one additional S atom incorporated in an amorphous TiN matrix, strongest binding site per cell, averaged across cells / r2SCAN (remark: a most stable site has a host atom moved to another place, and a lower one may have been missed; a learned potential made the glass) / r_min from S to the host 2.41 Å / CN of S 6